Simulation summary

1. HCl attack on a MoO2(OH)-OMoO2OH cluster representing MoO3 with Mo–O bond rupture in aqueous medium, extra explicit H2O: 3, etchant: 1 mol/L, preassociated, pathway: metal binds incoming ligand first: ωB97M-V/SMD//B3LYP-D4 (remark: this method missed its lab check; includes the metal's uptake of water; the metal may hold too few waters; forms with a further bridge, which can be much lower, were left out) G(reactant complex) − G(separated reactants) at 25 °C 5.1 kJ mol⁻¹, Gibbs free energy of the first transition state (Mo-Cl bond formation) relative to the separated reactants at 25 °C 22.8 kJ mol⁻¹, Gibbs free energy at 25 °C of intermediate Int1 (after the metal binds a new ligand other than water, before bond cleavage) referenced to the infinitely separated reactants -19.4 kJ mol⁻¹, relative free energy of the second transition structure (H transfer) at 25 °C, with the sum of the isolated reactants set to zero 15.5 kJ mol⁻¹, Gibbs energy of the 2nd intermediate with respect to the infinitely separated reactants at 25 °C (bond retained, new group other than water coordinated to the metal) 14.8 kJ mol⁻¹, TS3 free energy vs. free reactants (Mo-O bond rupture, 25 °C) 69.3 kJ mol⁻¹
2. amorphous Al2O3, one H2 molecule, at one cell's lowest site, centred 2.5 Å from the nearest atom of the undisturbed glass, closest contact H to O 2.28 Å: r²SCAN+rVV10 (remark: not checked against measurements; a learned potential made the glass) E(host + dissolved gas) − E(host) − E(free gas) 0.17 eV, ZPE term in the dissolution energy 0.13 eV
3. silicon carbodiimide nitride in Aea2, orthorhombic, F_{N} defect, Wyckoff 8b site, 1-fold coordinated by C, mean neighbour distance 1.21 Å: DFT (r2SCAN) fluorine Bader net charge at a total defect charge of 0 -0.88 e
4. silicon, N_{i} defect, charge 0, spin 1/2, about Cs symmetry, nucleus: Si with 4 Si at 2.36 to 2.45 Å, 5.66 Å from the atom with the most spin: hybrid DFT (HSE06) (remark: the isotropic part lacks core polarization) ²⁹Si principal hyperfine coupling constant (smallest in magnitude) -83.3 MHz, ²⁹Si principal hyperfine coupling constant (intermediate in magnitude) -84.1 MHz, ²⁹Si principal hyperfine coupling constant of largest magnitude -103 MHz
5. reaction Ru(EtCp)(dmpd)* → Ru(cyclo[C(CH2CH3)CCHCHCH])(dmpd)* + H* on Ru(10-15), dmpd: 2,4-dimethylpentadienyl: rev-vdW-DF2 (remark: this method missed its lab check; the barrier may be far too high, as the path may not begin at the reactant's lowest pose) transition-state energy relative to the adsorbed reactant 1.01 eV, transition-state energy relative to the gas-phase reactant -3.11 eV
6. an isolated pair of neutral C and Ba atoms, lowest electronic state found, spin-unrestricted: scalar-relativistic Hartree-Fock (remark: unlike r2SCAN's) N↑ − N↓ at 0.15 Å separation 0.00, N↑ − N↓ at 0.25 Å separation 0.00, N↑ − N↓ at 0.7 Å separation 2, N↑ − N↓ at 1.8 Å separation 2, N↑ − N↓ at 2 Å separation 4
7. an extra Cu atom in amorphous GeO2, Fermi level at mid-gap: HSE06 on r²SCAN geometries (remark: not checked against measurements; a learned potential made the glass) preferred charge state 1 e
8. a shorted capacitor of tetragonal (P4mm) BaTiO3 (001) between Rh(001) electrodes, 17 cation planes thick, ending in BaO, fcc Rh strained to fit the film, abrupt single-domain model: r²SCAN+rVV10 (remark: this method missed its lab check; includes any change in the interface's bonding) Φ_n(P away from electrode) − Φ_n(P toward electrode) -0.38 eV, Δφ_Bn on switching P from pointing toward the electrode to pointing away from it, scaled to the thick-film limit -0.34 eV, effective screening length λ_eff -0.044 angstrom
9. Nb2SnC MAX phase in P63/mmc: RPBE + Boltzmann transport (remark: the same calculation in r2SCAN missed its lab check) EMFP at 295 K, ∥ a (ρλ product / phonon-limited resistivity) 7.04 nm, phonon-limited electron mean free path at 295 K along the c axis, calculated as ρλ divided by the phonon-limited resistivity 6.19 nm, current-weighted average electronic mean free path in the a direction at 295 K 7.39 nm, electron mean free path along [001], weighted by contribution to the current, at 295 K 6.70 nm
10. layer of C adatoms on the Si-terminated (110) surface of Mo5Si3, A = 1.01 nm²: r²SCAN+rVV10//rev-vdW-DF2 (remark: not checked against measurements; the surface itself rearranges; lies above a mixture of thinner and denser layers in rev-vdW-DF2) adlayer formation energy per adsorbate at 6.0/nm², with gaseous CH4 and H2 as reference states 2.52 eV
11. indium antimonide, As_{In} defect: r²SCAN+rVV10 no. of unpaired electrons for defect charge 0 0.0
12. IGZO in P2/m, monoclinic, Sn_{In}-V_{Zn} pair, Ga and Zn ordered in rows, charge 0, spin 1/2, on the In site with 6 O at a mean 2.19 Å, about C1 symmetry, nucleus: Ga with 5 O at 1.86 to 2.17 Å, 1.89 Å from the atom with the most spin: hybrid DFT (HSE06) (remark: this charge is never the stable one; the isotropic part lacks core polarization) Fermi contact term for ⁶⁹Ga -99.1 MHz, Ga-69 dipolar hyperfine constant A_dip (A∥ = A_iso + 2A_dip) -1.03 MHz